DFT results

With PBEsol, we obtain for an orthorhombic Mn₂PAs(010) slab (No. 31) (10.6 Å thick film) a net moment of 0.97 μB per atom.
With HSE06, we obtain for the (11-20) surface of wurtzite MnTe (P63mc) (8.9 Å film) (remark: not the ground state) a net moment of 2.50 μB per atom.
With r2SCAN+D3(BJ), we obtain for monoclinic Hf₂Zr₂VSe₁₀ (No. 12) a net moment of 0.08 μB per atom.
Calculations on orthorhombic Fe₂Ni (No. 63) with PBEsol yield a net moment of 1.82 μB per atom.